Computed values

| formula | symmetry | system | method | remark | result |
|---|---|---|---|---|---|
| reaction AlCpCl2* → AlCl2* + (Cp)* on Al-terminated D023-ZrAl3(110) | - | - | optB88-vdW//rev-vdW-DF2 | this method puts whole depositions too far uphill | ΔE of reaction with adsorbates at infinite separation 0.15 eV |
| orthorhombic antipolar Hf0.5Zr0.5O2 (space group No. 61, Pbca) containing beryllium on 3.12% of its cation sites and charge-balancing oxygen vacancies on 1.56% of its O sites | - | epitaxially strained to the (001) plane of the polar phase at 0% biaxial strain, in its own lowest-energy orientation, single Zr16Hf15BeO63 SQS | HSE06 on r²SCAN+rVV10 geometries | not checked against measurements | highest occupied energy level vs. that of the ferroelectric Pca2_1 film, aligned on the anions -0.05 eV; CBM relative to the polar Pca21 film's CBM, anion-aligned 0.06 eV |
| extra Rb atom in porous organosilicate glass (SiCOH) with two methyl groups to three Si | - | for q = 0, averaged over cells with only the lowest-energy site of each counted | DFT-r2SCAN | this method missed its lab check; the glass is a bond-switching model; charge or spin leaves the guest in some cells | d_min(Rb–X), X = any neighbouring atom 2.98 Å |
| amorphous In-Ga oxide (In:Ga = 1:2) | - | In atom (with a share of the trapped electrons; neighbours O at 2.14, 2.15, 2.18 and 2.32 Å; nearest metal Ga at 2.68 Å; 4.67 Å from the defect) at an O vacancy holding one H (charge -1; as H on metal; the missing O was bonded to 3 Ga; nearest metals Ga at 2.0 Å, Ga at 2.0 Å, Ga at 2.6 Å, In at 3.2 Å and Ga at 3.3 Å) | LAK on r²SCAN geometries | such values missed their lab check, which had only other elements; a learned potential made the glass; metals trap two of the electrons, and in HSE06 such forms are almost never as stable as charge +1 | quadrupole coupling constant C_Q of ¹¹⁵In 396 MHz; quadrupolar asymmetry parameter η_Q 0.51 |
| Nb_5 on clean Ge(100)-p(2×2) with buckled dimers | - | most stable 3D or vertical isomer | r²SCAN+rVV10 | an atom lies within the surface | shortest Nb-Nb bond length in the cluster 2.54 Å; min. distance to a surface germanium atom 2.59 Å; total Bader charge of the cluster 2.86 e; net Hirshfeld spin moment of the cluster 0.9 μB; E_adh, frozen free-cluster reference (positive = bound) 13.81 eV |
| Al3 Ti1 | I4/mmm, tetragonal | one S atom captured by the Ti monovacancy, S with 3 Ti and 9 Al neighbors, one Al leaving its site to form the antisite Al_Ti | DFT-r2SCAN | rough, from a coarse k-mesh | relaxation volume -0.9 Å3 |
| PtCp adsorbed on Pt(111) | - | - | r²SCAN+rVV10//rev-vdW-DF2 | the same calculation in rev-vdW-DF2 missed its lab check | formation energy with Pt(s), CH4(g) and H2(g) as reference states 5.57 eV |
| non-crystalline In–Ga–Zn oxide with [In]:[Ga]:[Zn] = 2:2:1 | - | mean spectrum of 8 random O atoms, no defects, quench #6, broadening = 1 eV, energy calibrated to expt. ZnO peak | r²SCAN with half a core hole | such values missed their lab check; a learned potential made the glass | photon energy at which the O K-edge absorption cross section first reaches 0.25 Mb 531.83 eV; centre of gravity of the oxygen K-edge X-ray absorption spectrum over 528–548 eV 538.87 eV; X-ray absorption peak energy E_p (O K edge, 1st of 2 peaks) 534.3 eV; O K-edge NEXAFS peak energy (2nd peak out of 2) 538.3 eV |
| Hf(NMe2)4 adsorbed on AlN(0001), with three F for every four top Al atoms | - | adsorbed as the whole molecule, 1.00 per square nanometre | rev-vdW-DF2//r²SCAN+rVV10 | not checked against measurements; partly dissociated, with a bond stretched by over 18%; the slab has an unscreened polarization field; a bond of the surface opens | binding energy to the surface (negative if bound) -4.35 eV |
| amorphous In-Ga-Zn oxide (In:Ga:Zn = 2:1:3) | - | O atom (bonded to 1 In, 1 Ga and 2 Zn; 3.80 Å from the defect) at interstitial H (charge +1; as a hydroxyl; nearest metals Zn at 2.3 Å, Ga at 2.5 Å, Ga at 2.6 Å, In at 2.6 Å and In at 2.9 Å) | DFT-r2SCAN | such values missed their lab check; a learned potential made the glass | electric quadrupole coupling constant C_Q of the O-17 nucleus 2.42 MHz; quadrupolar asymmetry parameter η_Q 0.70 |
| sinoite (Si2N2O) | - | Sc_Si center, charge 0, spin 1/2, about C1 symmetry, nucleus: Sc with 1 O at 1.87 Å and 4 N at 1.98 to 2.86 Å, part of the defect, 2.19 Å from the atom with the most spin | PBEsol on HSE06 geometries | - | ∫(ρ↑ − ρ↓) dV over the atom's Voronoi cell -0.009 electrons |
| the reaction SiHCl3* → SiCl3* + H* on Si-terminated C54-TiSi2(111) precovered with 3.7 N(CH3)2 per nm² | - | 1.36 nm² cell | r²SCAN+rVV10//rev-vdW-DF2 | the same calculation in rev-vdW-DF2 missed its lab check on clean surfaces' barriers; the barrier may be too high, as the path starts above the reactants' lowest state; the layer rearranges into a higher form than its reference, and a lower one may exist; DFT didn't follow the whole path | E_a from the adsorbed reactant 1.17 eV; transition-state energy referenced to the vapor-phase reactant 0.76 eV |
| alpha-Al2O3 | - | C_Al-Zn_Al pair, charge +1, C1 symmetry, local vibrational mode: the highest of 3, mainly a stretch of O-C | DFT-r2SCAN | - | mode kinetic energy fraction on the defect C 0.74; fraction of the mode's kinetic energy on one O atom 1.28 Å from the defect C atom 0.19; kinetic energy distribution (KED) fraction for the more strongly contributing of 2 O atoms located 1.30 Å from the defect C 0.03; KE(O)/KE(mode) for O at 1.30 Å from defect C (lower ratio of 2 such atoms) 0.02; polar angle θ of the displacement relative to c (defect C) 88 deg |
| reaction RuF5* → RuF4* + F* on Ru/Si-terminated CsCl-type RuSi(110) precovered with 14.4 Si per nm² | - | surface cell area 0.97 nm² | optB88-vdW//rev-vdW-DF2 | the same calculation in rev-vdW-DF2 missed its lab check on clean surfaces' barriers; no saddle was found on the path; further bonds break past the saddle | apparent activation energy along the proposed path, relative to the reactant in the gas phase -5.56 eV |
| Nb1 Si2 | P6_222, hexagonal | C40 structure, (0001)[-12-10] shear, all other stress components relaxed | DFT-PBEsol | - | true stress in shear at 1.4% strain 1.93 GPa; true stress in shear at 3.5% strain 4.81 GPa; true stress in shear at 7% strain 9.50 GPa; true stress in shear at 10.5% strain 13.9 GPa; true stress in shear at 14% strain 17.7 GPa; true stress in shear at 17.5% strain 20.6 GPa |
| bare RuAl(110) | - | C atom (bonded to H, 2 C and Pt, and to Al of the surface) of intact adsorbed Pt(MeCp)Me3, coverage 1.00 per nm² | r²SCAN ΔSCF on r²SCAN+rVV10 geometries | not checked against measurements; partly dissociated, with a bond stretched by over 18%; at best metastable, as a reacted form is lower | core-level C 1s binding-energy shift (relative to C bonded to H, 2 C and Pt in gaseous Pt(MeCp)Me3, 1.42, 1.43 and 2.33 Å from its heavy neighbours, after adding the adsorbate-free surface's work function) -1.62 eV; initial-state part of the C 1s shift (relative to C bonded to H, 2 C and Pt in gaseous Pt(MeCp)Me3, 1.42, 1.43 and 2.33 Å from its heavy neighbours, after adding the adsorbate-free surface's work function) 0.79 eV; final-state (screening) part of the C 1s shift (relative to C bonded to H, 2 C and Pt in gaseous Pt(MeCp)Me3, 1.42, 1.43 and 2.33 Å from its heavy neighbours, after adding the adsorbate-free surface's work function) -2.41 eV |